Calculated properties

Task: estimate the DFT-PBEsol result for Al3As2Sb in P3m1 (remark: doubtful).
Answer: static k value 13

Task: estimate the DFT-PBE result for ZnSnO<sub>3</sub> (zinc metastannate) in R3c, no. 161 (+3% biaxial (0001) strain at constant perpendicular cell length) (remark: doubtful).
Answer: static k value 25

Q: What does DFT-PBE give for geikielite (magnesium titanate)?
A: The static k value is 20.
Experiment gives it a static permittivity of 17.

Task: estimate the DFT-PBEsol result for TiGeO<sub>4</sub> in P2<sub>1</sub>/c, no. 14 (-3% strain applied along the [100] axis) (remark: doubtful).
Answer: static k value 137

Task: estimate the DFT-PBE result for Al<sub>3</sub>PAs<sub>2</sub> in Imm2, no. 44 (uniaxial strain ∥ [100]: +2%, transverse dimensions constant).
Answer: static k value 11

Q: What does DFT-PBEsol give for ordered Na<sub>0.5</sub>Li<sub>0.5</sub>TaO<sub>3</sub> in R3, no. 146?
A: The static k value is 49.

Q: What does DFT-PBE give for YGaN<sub>2</sub> in P3m1, no. 156 (remark: doubtful)?
A: The static k value is 15.

Task: estimate the DFT-PBEsol result for Al4PAs3 in Amm2 (remark: doubtful).
Answer: static k value 11

Task: estimate the DFT-PBE result for ordered Si<sub>0.5</sub>Ge<sub>0.5</sub>O<sub>2</sub> in Pnc2, no. 30.
Answer: static k value 14

Task: estimate the DFT-r2SCAN result for 15R-silicon carbide in R3m, no. 160 (+0.5% (0001) biaxial strain).
Answer: static k value 10
Experiment gives unstrained SiC (15R, R3m) a static permittivity of 9.66 (in the basal plane, 300 K).

Task: estimate the DFT-PBEsol result for anatase-type zirconia (uniaxial strain ∥ [001]: +3%, transverse dimensions constant).
Answer: static k value 16
Measurements on ZrO2 (phase not stated) find a static permittivity of 25 (gate dielectric).

Q: What does DFT-PBEsol give for GeSb<sub>2</sub>O<sub>6</sub> in P-31m, no. 162?
A: The static k value is 54.